| Formula | Method | Interface energy [J m⁻²] |
|---|---|---|
| MgB2 on Ge(001) | DFT-r2SCAN | 0.76 |
| ZrRu/gallium nitride (101̄0) interface | DFT-r2SCAN | 0.81 |